{"compound": "LiInPCl", "space_group": "R3m", "system": "at 8 GPa", "method": "CHGNet 0.3.0+D3(BJ) (machine-learned potential)", "volume [Å^3/atom]": 16.9}
{"compound": "CdGa2Se4", "space_group": "I-4", "system": "on the lattice of CdGa2S4", "method": "GGA-PBEsol", "elastic stiffness coefficient c33 [GPa]": 82.91, "elastic stiffness coefficient c44 [GPa]": 37.95, "Voigt-Reuss-Hill Poisson ratio ν_VRH": 0.355, "isotropic aggregate VP [km/s]": 4.044, "transverse sound velocity vt of the polycrystalline aggregate [km/s]": 1.917, "θD from the mean sound velocity [K]": 228.5}